Simulation summary

crystal  space group  case  method  remark  result
K₂AuI₃Br₂  P-1, no. 2  -  r²SCAN+rVV10  doubtful  CBM effective mass 0.11 m₀
Pd₁₅AuIn₄  P4/mmm, no. 123  -  SG4  -  DOS within ~0.4 eV of EF 0.846 states/eV per atom
TiHfZr₇  P-6m2, no. 187  -  AM05  -  cell volume per atom 21.5 A^3/atom
Pt₂Pd₃Cu  P4/mmm, no. 123  -  TASK  -  calculated E_gap 0.00 eV
Sc2Ir6B  Fm-3m  Nb substituting for Sc, 1 in 8  rev-vdW-DF2  -  DOS within ~0.4 eV of EF 0.412 states/eV per atom
V₃SiC  Cmcm, no. 63  P replacing C, 1 in 6  r2SCAN  -  DOS within ~0.4 eV of EF 0.627 states/eV per atom
ScZr2Bi  Cmcm  (001) surface, 6.4 Å film  HSE06  -  E_vac − EF 3.55 eV
MoNi2Si3  R3m  W substituting for Mo, 1 in 4  r2SCAN  -  ΔE_sub 0.41 eV
In4Bi2SeS  F222  -  BEEF-vdW  -  DOS within ~0.4 eV of EF 0.330 states/eV per atom
HfTe₃Se  Ama2, no. 40  -  PET-OMAD-S (machine-learned potential)  -  bulk modulus K 32 GPa
Mn2Rh6B  Fm-3m  neutral B vacancy, 36-atom cell, from the pure elements  SevenNet-l3i5 (machine-learned potential)  -  defect formation energy 2.41 eV
Y₅S₆  C2/m, no. 12  -  HSE06  doubtful: it includes the strain energy of another functional's geometry  formation energy per atom -2.31 eV atom⁻¹
WPt₂Ni  I4/mmm, no. 139  (100) surface plane, 3.8 Å film  LDA  -  E_vac − EF 5.39 eV
LaCu₂GaGe  P4/nmm, no. 129  (100) surface plane, 6.3 Å film  LDA  doubtful: it includes the strain energy of another functional's geometry  specific surface energy 1.51 J m-2
CaAl₃Ge  P1, no. 1  Y replacing Ca, 1 in 5  HSE06  -  ΔE_sub -0.17 eV
Sc₃Rh₂In₃  P-62m, no. 189  Ru replacing Rh, 1 in 6  r2SCAN  -  DOS within ~0.4 eV of EF 0.601 states/eV per atom
WCu4  Pm  neutral Cu-on-W antisite (14-fold site), 30-atom cell, Cu-rich  r²SCAN+D3(BJ)-ATM  doubtful: it includes the strain energy of another functional's geometry  defect formation energy 0.94 eV
V₃Al₂C  P4₁32, no. 213  Cd replacing Al, 1 in 8  PBEsol  -  ΔE_sub 1.20 eV
V₂PdAgS₄  P-3m1, no. 164  neutral Pd on the Ag site, 32-atom cell  SCAN  -  DOS within ~0.4 eV of EF 0.462 states/eV per atom
MoPd₂Au₂  P-3m1, no. 164  (10-10) surface plane, 7.2 Å film  r²SCAN+SOC  -  DOS within ~0.2 eV of EF 0.723 states/eV per atom
La2Pd3PtAgGa3  Cm  -  mBEEF  -  DOS within ~0.4 eV of EF 0.547 states/eV per atom
BaMgIn₃  I-4m2, no. 119  (100) surface plane, 4.8 Å film  mTASK  -  E_vac − EF 2.70 eV
In₆N₅As  Cm, no. 8  neutral As on the N site (site 2 of 3), 36-atom cell, from the pure elements  MACE-MPA-0 (machine-learned potential)  -  defect formation energy 0.45 eV
RbNaLiAsCl₆  R3, no. 146  -  HSE06  -  CBM effective mass 1.24 m₀
InAl3As2Sb2  P3m1  -  GAM  -  calculated E_LUMO − E_HOMO 0.000 eV
Ti₂WMoC₃  P1, no. 1  Hf replacing Ti (site 2 of 2), 1 in 8  r2SCAN  -  ΔE_sub 0.25 eV
Ti₄GeC₂P  P-6m2, no. 187  -  optB86b-vdW  -  DOS within ~0.4 eV of EF 0.420 states/eV per atom
SrZn₃  R-3m, no. 166  (11-20) surface plane, 6.5 Å film  r2SCAN  -  average nearest-neighbor distance ⟨dNN⟩ 2.712 Å; slab thickness between the outermost nuclei 4.548 Å; minimum nearest-neighbour distance 2.540 Å
NdCo₂As₂  I4/mmm, no. 139  -  r2SCAN  -  DOS within ~0.2 eV of EF 0.622 states/eV per atom; spin polarization P close to the Fermi level 27.20 %; maximum atom-resolved spin moment 2.813 μB
Fe₅Co  P-3m1, no. 164  (11-20) surface plane, 4.0 Å film  PBEsol+SOC  -  E_vac − EF 4.86 eV
LaScRhSi₂  I-4m2, no. 119  neutral Rh vacancy, 25-atom cell  PBEsol  -  DOS within ~0.4 eV of EF 0.448 states/eV per atom
Hf₂Co₆B  P4/mmm, no. 123  vanadium replacing Hf, 1 in 8  r2SCAN  doubtful  a 3.792 Å; unit-cell parameter c 7.277 Å; average of the 12 shortest interatomic distances from the doping site 2.572 Å; relative change in mean atomic volume -1.364 %